At the DD-RSH-CAM level, the chromium interstitial in ZnInGaO₄ (R3m, rhombohedral) (remark: a lower state may be missing; less sure for a partly filled d or f shell; an unsure finite-size correction; the carriers may be the host's own; a charge may not be stable; the host's gap may be too wide; the guest may have taken a host atom's site; this method missed its lab check) shows a charge-state transition level (6+/4+) referenced to the VBM of 0.52 eV and a charge-state transition level (6+/4+) under the CBM of 3.94 eV.
According to r2SCAN with HSE06 band edges, Sn on Si's site in alpha-quartz SiO2 (P3221) (remark: a charge may not be stable) has a no-phonon line energy for hole trapping by the defect in charge state -1 of 6.11 eV, a relaxation energy for hole capture in charge state -1 of 1.99 eV, a mean phonon energy Eph for capture of a hole by the -1 charge state of 62 meV, a lower-bound Huang-Rhys factor for capture of a hole by the defect with charge -1 of 32.0, a classical nonradiative hole-trapping barrier (defect charge -1 before capture) of 2.14 eV and a FWHM at 300 K of the luminescence from hole capture by a centre of charge -1 of 0.91 eV.
According to RPBE, a lone copper adatom at a B step on Cu(111) whose edge has aluminum in every second site (remark: the added element's arrangement is assumed) has an energy at the lower step edge relative to the terrace of -0.551 eV.
At the PBE0-D3(BJ) on r2SCAN+rVV10 geometries level, the reaction Si-H + H2O → Si-OH + H2 of one molecule with one Si-H bond in amorphous hydrogenated silicon nitride (SiN:H) with 20 atomic percent hydrogen (simulation cell Si₄₄N₆₂H₂₆) (at one 1.48 Å bond picked as typical, with the attacked Si bonded to H at 1.48, N at 1.74, N at 1.75 and N at 1.78 Å, and the leaving H to 1 Si) (remark: the glass is a bond-switching model) shows a calculated supercell bandgap at the Γ point prior to insertion of the molecule of 5.20 eV, a calculated Γ–Γ gap of the periodic cell at the reactant-complex geometry of 5.21 eV, a calculated Γ-point band gap of the cell at the transition state of 5.23 eV and a calculated band gap Eg of the simulation cell (Γ point, product) of 5.21 eV.
At the harmonic transition-state theory on r2SCAN+rVV10//rev-vdW-DF2 level, the reaction cyclo[CH2CH2CH2CH2CH2]* → cyclo[CH2CH2CH2CH2CH]* + H* on Si-terminated hexagonal MoSi2(10-11) (remark: the same calculation in rev-vdW-DF2 missed its lab check on barriers; the barrier may be too low, as DFT didn't follow the whole path) shows a log10 of the forward rate constant in s⁻¹ at 200 °C of -1.8, a log10 of the forward rate constant in s⁻¹ at 300 °C of 0.5, a log10 of the forward rate constant in s⁻¹ at 400 °C of 2.2, a log10 of the backward rate constant in site⁻¹ s⁻¹ at 300 °C and unit coverages of -3.6 and a common logarithm of the reaction probability per molecule striking the surface from the gas at 300 °C of -11.8.
According to ωB97M-V//ωB97X-D3(BJ), gaseous BH3(NCMe) (name: (acetonitrile)trihydridoboron) (remark: not checked against measurements) has an ionisation energy (vertical) of 10.25 eV, an adiabatic ionization energy of 8.77 eV, an electron affinity E(optimized neutral) − E(optimized anion) of 0.09 eV and a negative-ion vertical detachment energy of 1.50 eV.
At the r2SCAN-D4//ωB97X-D3(BJ) level, the gas-phase dissociation SnMe(vinyl) → SnMe + C2H3 (remark: not checked against measurements) shows a D_0 of 2.57 eV.
At the PBEsol level, Ruddlesden-Popper Sr2ZrO4 (stress-free, space group P42/ncm, the ideal Ruddlesden-Popper cell's axes a ≤ b) shows a lattice constant a of 4.139 Å, a lattice constant b of 4.139 Å, a unit cell parameter c of 12.416 Å and a formula unit volume Vfu of 106.38 Å3.
At the r2SCAN on r2SCAN+rVV10 geometries level, a free-standing rutile (P42/mnm) TiO₂(110) slab with 4 cation layers (2×1 cell, with 2 × (O replaced by NH) on each face per 38 Å² cell) (remark: not checked against measurements) shows a surface formation energy (mean of both faces, relative to the crystal and free NH3 and H2O at 0 K) of 1.5 J/m^2 and an E(products) − E(reactants) per O replaced by NH when the bare slab reacts with NH₃ and liberates H₂O of 1.076 eV.
At the RPBE level, N at the Σ5 symmetric tilt grain boundary with [001] tilt axis and (310) GB plane in bcc Mo (one solute atom per 0.78 nm²) (remark: only its sign in r2SCAN was checked against measurements) shows a change in ideal work of separation per segregant atom, Rice-Wang thermodynamic model, segregant remaining at its as-fractured site (negative if embrittling) of -0.96 eV.
At the PBEsol + non-self-consistent spin-orbit coupling on rescaled r2SCAN geometries level, a freestanding 0.98-nm-diameter nanowire oriented along the [111] direction of Ag (Fm3̄m, cubic) (31 atoms per repeat, 300 K, current along the wire) (remark: not checked against measurements) shows a ballistic-limit conductance (chemical potential shift Δμ = -0.2 eV) of 3.37 G₀, a ballistic-limit conductance (chemical potential shift Δμ = -0.1 eV) of 6.10 G₀, a ballistic-limit conductance (chemical potential shift Δμ = +0.1 eV) of 4.79 G₀ and a ballistic-limit conductance (chemical potential shift Δμ = +0.2 eV) of 5.00 G₀.
According to r2SCAN on r2SCAN+rVV10 geometries, a free-standing (001) film of 2 cation layers cut from antipolar orthorhombic (Pbca) HfO2 (indexed on a 10.0 × 5.2 × 5.0 Å cell, bare) (remark: not checked against measurements) has a parent bulk phase energy with the monoclinic (P21/c) bulk set to zero of 44.1 meV per cation.
At the r2SCAN+rVV10 level, the band of the rock of NH2 bonded to Hf and Si (mixed with the twist of NH2 bonded to Hf and Si; one mode per cell) at the reacting site after the step N-H* + Hf(OMe)4 → N-Hf(OMe)3* + MeOH on β-Si₃N₄(0001) with NH₂ and NH coverages of 6.0 and 6.0 nm⁻² (1.5 nm² cell) (remark: the product may have lower forms; less sure, as it couples to atoms that were held) shows a relative contribution of the named vibration to the band of 37 %.
According to transition-state theory on ωB97M-V//r2SCAN+rVV10, the reaction Mo(NtBu)2(NMe2)* + H2 → MoH(NtBu)(NHtBu)(NMe2)* on surface product of (t-BuN)2Mo(NMe2)2 + O-H* → O-Mo(N-t-Bu)2(NMe2)* + NHMe2 on a-Al₂O₃ with 7.2 OH sites per square nanometer (2.22 nm² cell, gas at 10 Pa) (remark: not checked against measurements; one patch of a glass that a learned potential made; the precursor's own reaction is doubtful; the product can fall back, so it assumes a further step that takes 1 s; the slab has a lower form; with estimated vibrations) has a log10 of the net rate per site in s⁻¹ at 150 °C, ignoring competing reactions of -17.7, a log10 of the net rate per site in s⁻¹ at 250 °C, ignoring competing reactions of -13.8, a log10 of the net rate per site in s⁻¹ at 350 °C, ignoring competing reactions of -11.7 and a log10 of the net rate per site in s⁻¹ at 450 °C, ignoring competing reactions of -11.5.
At the r2SCAN+rVV10 level, the reaction Si-O + HBr → Si-Br + H-O of one molecule with one Si-O bond in OSG (SiCOH) with one methyl group per Si atom (modeled as Si₂₂C₂₂O₃₃H₆₆) (at one 1.64 Å bond picked for a low transition state, with the attacked Si bonded to O at 1.62, O at 1.64, O at 1.65 and C at 1.84 Å, and the leaving O to 2 Si at an angle of 127° to the bond, with the molecule beside it, before it reacts) (remark: the glass is a bond-switching model) shows a Bader effective charge of the Si being attacked of 3.14 e, a q_Bader(leaving O) of -1.62 e, a Bader charge on the Br atom of the molecule of -0.29 e and a net atomic charge of the transferred H from Bader analysis of 0.26 e.
According to rev-vdW-DF2, the band of the Ge-H stretch of GeH bonded to three Ge (3 modes per cell) at the reacting site after the step H2S(g) → SH* + H* (at two bonded surface atoms (bare Ge and bare Ge)) on otherwise H-saturated Ge(110) surface (1.4 nm² cell) (remark: the product may have lower forms) has an ω_harm (intensity-weighted mean) of 1966 1/cm.
At the transition-state theory on r2SCAN-D4//PBE0-D3(BJ) level, the gas-phase reaction NbO(NMe2)3 → Nb(O)H(NMe2)2 + MeN=CH2 (remark: not checked against measurements; the saddle lies below the separated products) shows a log10(k∞/s⁻¹) at 200 °C of -7.0, a log10(k∞/s⁻¹) at 300 °C of -3.4 and a log10(k∞/s⁻¹) at 400 °C of -0.9.
According to r2SCAN-D4//ωB97X-D3(BJ), ion-pair production in the gas phase (e + CCl₂Br₂ → CClBr₂⁺ + Cl⁻ + e) (remark: not checked against measurements) has a thermochemical reaction threshold ΔE(0 K) of 7.01 eV.
According to B2GP-PLYP-D3(BJ)//ωB97X-D3(BJ), the gas-phase dissociative electron attachment e⁻ + PtO2 → PtO⁻ + O (remark: not checked against measurements) has a thermochemical reaction threshold ΔE(0 K) of 3.33 eV.
According to PBEsol, the Si adatom on the terminating Si layer of I4/mmm-phase Pt₂Si(110) (ideal cut, lowest-energy termination) (remark: not checked against measurements) has an effective formation energy E_f,eff at T = 300 °C, referenced to the stoichiometric bulk of 1.64 eV.
According to DD-PBE0 on HSE06 geometries, Ge on Si's site next to Zn on Si's site in diamond cubic Si (Fd-3m) (charge -1, spin 1/2, about Cs symmetry, nucleus: Ge with 3 Si at 2.38 to 2.39 Å and 1 Zn at 2.55 Å, part of the defect and with the most spin) (remark: sensitive to the k-mesh) has a local spin population from Voronoi analysis of 0.264 electrons.
At the r2SCAN-D4//ωB97X-D3(BJ) level, the gas-phase dissociative electron attachment e⁻ + MoOClBr → MoOBr + Cl⁻ (remark: not checked against measurements) shows a thermochemical reaction threshold ΔE(0 K) of 0.89 eV.
At the r2SCAN level, an O vacancy (charge +1; the missing O was bonded to 1 In and 2 Ga; nearest metals Ga at 1.7 Å, In at 1.9 Å, Ga at 2.3 Å, Ga at 3.2 Å and Ga at 3.4 Å) in amorphous In-Ga-O with In:Ga = 1:5 (remark: not checked against measurements; a learned potential made the glass; this form is never the stable one in HSE06) shows an RMS field spread σB of the whole In, Ga and H EPR hyperfine pattern about its center of gravity of 133.3 mT, a square root of the second central moment of the full EPR spectrum due to In, Ga and H hyperfine interactions without the nucleus contributing most of 58.2 mT and a spin delocalization (participation ratio, fraction of the ~180-atom cell) of 0.044.
According to ωB97M-V//r2SCAN+rVV10, the reaction In(OCH3)* + F* + Si(CH3)3(OCH3)(g) → In(OCH3)2* + SiF(CH3)3(g) at a top In atom (originally bonded to 6 F) on InF₃ (011̄2) surface (1.17 nm² cell) (remark: not checked against measurements) has a ligand-uptake reaction energy of -0.33 eV.